With PBEsol, we obtain for a neutral P vacancy (site 2 of 5) in In7GaP5As3 (space group P3m1) (48-atom cell, from the pure elements) (remark: doubtful) a ΔE_f of 2.44 eV.
With PET-OMAD-S (machine-learned potential), we obtain for the neutral point defect V_Ag (site 1 of 5) in tetragonal Sn3GaAg12 (space group P4/mmm) (32-atom cell, μ_i = μ_i(pure element)) a ΔE_f of 0.69 eV.
Calculations on the neutral point defect V_Tl in hexagonal Tl3BO3 (space group P6_3/m) (28-atom cell, μ_i = μ_i(pure element)) with HSE06 (remark: doubtful: it includes the strain energy of another functional's geometry) yield a ΔE_f of 1.64 eV.
With r2SCAN, we obtain for the neutral point defect V_Bi in trigonal BiIn2NiPd (space group P3m1) (30-atom cell, μ_i = μ_i(pure element)) a ΔE_f of 0.54 eV.
Calculations on the neutral point defect V_Se (site 1 of 8) in trigonal Pt2SnTiSe8 (space group P3m1) (36-atom cell, μ_i = μ_i(pure element)) with PET-OMat-S (machine-learned potential) (remark: doubtful: it includes the strain energy of another functional's geometry) yield a ΔE_f of 1.53 eV.
Calculations on the neutral point defect Cr_i in bcc Cr (32-atom cell, μ_i = μ_i(pure element)) with HSE06 (remark: doubtful: it includes the strain energy of another functional's geometry) yield a ΔE_f of 6.73 eV.
Calculations on a neutral Re vacancy in ZrReSe4 (space group P-1) (36-atom cell, from the pure elements) with PET-OMat-S (machine-learned potential) (remark: doubtful: it includes the strain energy of another functional's geometry) yield a ΔE_f of 2.62 eV.
With r²SCAN+rVV10, we obtain for the neutral point defect Al_Ni in tetragonal Al4Ni2MoNb (space group P-4m2) (32-atom cell, μ_i = μ_i(pure element)) a ΔE_f of -0.86 eV.
With HSE06, we obtain for a neutral S vacancy (2-fold site) in ThP2S6 (space group P42/m) (36-atom cell, from the pure elements) a ΔE_f of 1.23 eV.
Calculations on the neutral point defect V_Ga (next to 1 N) in orthorhombic Ga3NP2 (space group Imm2) (30-atom cell, μ_i = μ_i(pure element)) with LDA (remark: doubtful: it includes the strain energy of another functional's geometry) yield a ΔE_f of 4.15 eV.
Calculations on a neutral O interstitial in Cd5ZnS2Te4 (space group P1) (24-atom cell, from the pure elements) with r2SCAN yield a ΔE_f of -0.53 eV.
Calculations on the neutral point defect V_Ir in tetragonal IrRu2Si3 (space group P4/mmm) (24-atom cell, μ_i = μ_i(pure element)) with HSE06 (remark: doubtful: it includes the strain energy of another functional's geometry) yield a ΔE_f of 0.43 eV.
With r2SCAN, we obtain for the neutral point defect V_Al (next to 10 Al and 1 Co) in orthorhombic Al12CoMn (space group Amm2) (28-atom cell, μ_i = μ_i(pure element)) a ΔE_f of 0.35 eV.
With LDA, we obtain for the neutral point defect V_Al in tetragonal Al2SSe2 (space group I4_1md) (30-atom cell, μ_i = μ_i(pure element)) a ΔE_f of 3.61 eV.
Calculations on the neutral point defect V_O (site 3 of 3) in monoclinic MoLa2O6 (space group P2_1/c) (36-atom cell, μ_i = μ_i(pure element)) with PBEsol (remark: doubtful: two programs disagree under PBEsol) yield a ΔE_f of 4.26 eV.
With BEEF-vdW, we obtain for the neutral point defect Sc_Sn in trigonal Sn3Pt2Sc3 (space group P31m) (24-atom cell, μ_i = μ_i(pure element)) (remark: doubtful: it includes the strain energy of another functional's geometry) a ΔE_f of -0.17 eV.
Calculations on the neutral point defect Mn_Pt (next to 1 Fe, 3 Mn and 8 Ni) in orthorhombic Ni6Pt2FeMn3 (space group Pmm2) (24-atom cell, μ_i = μ_i(pure element)) with PET-OMat-S (machine-learned potential) yield a ΔE_f of 0.83 eV.
With LDA, we obtain for a neutral Al-on-Sb antisite (next to 2 Al and 2 In) in In3AlSb4 (space group C2) (48-atom cell, from the pure elements) (remark: doubtful: it includes the strain energy of another functional's geometry) a ΔE_f of 1.92 eV.
With PBEsol, we obtain for the neutral point defect F_i in tetragonal SnGe9Si2 (space group P-4m2) (48-atom cell, μ_i = μ_i(pure element)) a ΔE_f of -2.09 eV.
Calculations on the neutral point defect V_Au (site 3 of 3) in monoclinic Au5Hf (space group C2/m) (36-atom host supercell, Au-rich regime) with HSE06 (remark: doubtful: it includes the strain energy of another functional's geometry) yield a ΔE_f of 1.14 eV.
Calculations on the neutral point defect V_Sb (next to 4 Ga) in monoclinic AlGa4InSb6 (space group P2) (24-atom cell, μ_i = μ_i(pure element)) with TM (remark: doubtful: it includes the strain energy of another functional's geometry) yield a ΔE_f of 2.60 eV.
Calculations on a neutral Ge vacancy (site 5 of 7) in Ge7C (space group Imm2) (32-atom cell, C-rich) with optPBE-vdW (remark: doubtful: it includes the strain energy of another functional's geometry) yield a ΔE_f of 1.97 eV.
Calculations on the neutral point defect Sn_Pb (site 2 of 2) in tetragonal SnCdPb2Te4 (space group P4mm) (32-atom cell, μ_i = μ_i(pure element)) with r2SCAN yield a ΔE_f of 0.45 eV.
Calculations on the neutral point defect C_i in tetragonal Ni2NpSi2 (space group I4/mmm) (40-atom cell, μ_i = μ_i(pure element)) with PBEsol yield a ΔE_f of 1.22 eV.
With vdW-DF-cx, we obtain for the neutral point defect P_i in monoclinic RhPO5 (space group C2/c) (28-atom cell, μ_i = μ_i(pure element)) (remark: doubtful: it includes the strain energy of another functional's geometry) a ΔE_f of -2.56 eV.
Calculations on a neutral Si-on-Ge antisite (site 1 of 4) in Sn7Ge4Si (space group P3m1) (36-atom cell, from the pure elements) with r2SCAN yield a ΔE_f of 0.27 eV.
Calculations on a neutral Cl vacancy (2-fold site) in PbCdOCl2 (space group P21/c) (40-atom cell, from the pure elements) with LDA (remark: doubtful: it includes the strain energy of another functional's geometry) yield a ΔE_f of 3.64 eV.
Calculations on the neutral point defect Li_i in monoclinic Sr3Li4Si2N6 (space group C2/m) (45-atom cell, μ_i = μ_i(pure element)) with PBEsol yield a ΔE_f of 1.90 eV.
With r2SCAN, we obtain for the neutral point defect H_i in monoclinic Pd5Pt (space group C2/m) (36-atom host supercell, Pt-rich regime) a ΔE_f of 0.04 eV.
With rev-vdW-DF2, we obtain for the neutral point defect V_Y (next to 10 Al, 2 Au, 3 Pd and 2 Y) in orthorhombic Al4AuPdY2 (space group Amm2) (32-atom cell, μ_i = μ_i(pure element)) (remark: doubtful: it includes the strain energy of another functional's geometry) a ΔE_f of 3.17 eV.
Calculations on the neutral point defect V_Zn in tetragonal Zn2MnBa2As2O2 (space group I4/mmm) (36-atom cell, μ_i = μ_i(pure element)) with HSE06 (remark: doubtful: it includes the strain energy of another functional's geometry) yield a ΔE_f of 0.96 eV.
Calculations on the neutral point defect V_Np in tetragonal NpGe3 (space group P4/mmm) (32-atom host supercell, Ge-rich regime) with HSE06 (remark: doubtful: it includes the strain energy of another functional's geometry) yield a ΔE_f of 2.61 eV.